* tetragonal KMgScN2 [P-4m2, No. 115], +2.4% uniaxial strain along [001], other dimensions held: AM05 lowest optical phonon frequency at Γ (imaginary shown as negative) 51.45 cm-1
* Al3As2Sb [Imm2], +2.4% uniaxial strain along [100], other dimensions held: LDA lowest optical phonon frequency at Γ (imaginary shown as negative) 78.37 cm-1
* tetragonal ThRu2Si2 [I4/mmm, No. 139]: PBEsol lowest optical phonon frequency at Γ (imaginary shown as negative) 109.3 cm-1
* orthorhombic TiTaAl2 [Pmmm, No. 47]: PBEsol lowest optical phonon frequency at Γ (imaginary shown as negative) 91.81 cm-1